SrHfCu10 intermetallic (space group No. 191), neutral Cu vacancy (V_Cu) (site 3 of 3), 36-site supercell, all Δμ = 0 relative to the elemental phases
functional: PET-OMat-S+D3(BJ) (machine-learned potential)
formation energy E_f: 0.54 eV

ordered AlSe0.75S0.25 (space group No. 156), neutral Al vacancy (V_Al) (site 2 of 4), 32-site supercell, all Δμ = 0 relative to the elemental phases
functional: MACE-MPA-0+D3(BJ) (machine-learned potential)
formation energy E_f: 2.08 eV

caesium calcium chloride (CsCaCl3) (space group No. 65), neutral interstitial Li (Li_i), biaxial ε∥ = -1.5%, (110) plane in the ordered lattice's basis, cell size 30 atoms, μi at pure-element values
functional: DFT-PBE
formation energy E_f: 1.91 eV

MoSSe (space group No. 62), neutral antisite Se on the S sublattice (Se_S), 24-site supercell, all Δμ = 0 relative to the elemental phases
functional: r2SCAN+D3(BJ)
formation energy E_f: 0.49 eV

B2 cobalt monoaluminide (space group No. 221), neutral Co vacancy (V_Co), Al-rich case, periodic cell with 32 atoms
functional: DFT-PBEsol
formation energy E_f: 0.14 eV

tetragonal strontium acetylide (space group No. 139), neutral interstitial H (H_i), C-rich case, periodic cell with 24 atoms
functional: DFT-PBE
formation energy E_f: 0.64 eV

Cu3Al intermetallic (space group No. 59), neutral Al vacancy (V_Al), Al-rich case, periodic cell with 32 atoms
functional: DFT-PBEsol
formation energy E_f: 2.14 eV

HgCd2S2Se (space group No. 156), neutral antisite Hg on the Cd sublattice (Hg_Cd) (next to 1 S and 3 Se), 24-site supercell, all Δμ = 0 relative to the elemental phases
functional: SevenNet-0 (machine-learned potential)
formation energy E_f: 0.92 eV

epsilon-InAu3, neutral Au vacancy (V_Au) (site 1 of 2), Au-rich case, periodic cell with 32 atoms
functional: DFT (LDA)
remark: doubtful: it includes the strain energy of another functional's geometry
formation energy E_f: 0.84 eV

Ga3Al3As5Sb (space group P3m1), neutral Ga vacancy (site 3 of 3), 36-atom cell, from the pure elements
functional: PBE+D3
remark: doubtful: it includes the strain energy of another functional's geometry
formation energy E_f: 3.33 eV

Sc4In3N7 (space group C2/m), neutral N vacancy (site 1 of 4), 42-atom cell, from the pure elements
functional: PET-OMat-S (machine-learned potential)
formation energy E_f: 3.48 eV

ZrRe2 intermetallic (space group No. 194), neutral Zr vacancy (V_Zr), Zr-rich case, periodic cell with 36 atoms
functional: DFT-PBE
formation energy E_f: 4.29 eV

CoNi3Si8 (space group Cmmm), neutral Si vacancy (next to 2 Co, 2 Ni and 6 Si), 24-atom cell, from the pure elements
functional: DFT-PBE
formation energy E_f: 1.53 eV

magnesium zinc sulfide Mg2ZnS3 (space group No. 71), neutral Zn self-interstitial (Zn_i), 30-site supercell, all Δμ = 0 relative to the elemental phases
functional: DFT-PBE
formation energy E_f: 2.31 eV

potassium indium telluride KInTe2 (space group No. 140), neutral antisite K on the In sublattice (K_In), 32-site supercell, all Δμ = 0 relative to the elemental phases
functional: PET-OMat-S (machine-learned potential)
formation energy E_f: 0.94 eV

gallium monophosphide (GaP) (space group No. 166), neutral P self-interstitial (P_i), Ga-rich case, periodic cell with 28 atoms
functional: DFT-r2SCAN
formation energy E_f: 3.97 eV